First-principles data

AB-type thermal ALD process for Ir on Ir(111) (A = [Ir(chd)(EtCp)], B = O₃), doses: 10 Pa for 2 s then 100 Pa for 10 s, with 5 s purges, chd: 1,3-cyclohexadiene / a mean-field microkinetic model on optB88-vdW//rev-vdW-DF2 (worse than guessing on published processes) (remark: this model missed its lab check; the model has no sink for the precursor's carbon, so any that stays limits growth; saturation is unsure, as dense layers rebuild the surface; no growth of Ir, with solid IrO2 favoured; that may be false, as this functional puts deposition too far uphill) / net number of Ir atoms deposited per unit area per cycle at 100 °C: 0.00 atoms/nm² / net number of Ir atoms deposited per unit area per cycle at 200 °C: 0.00 atoms/nm²